Computed values

Within DFT-PBE, GeO7Sc2Si (Cm) is found to have an excess enthalpy over a mechanical mixture of C2/m Sc2Si2O7 and C2/m Sc2Ge2O7 of 5.035 meV atom⁻¹.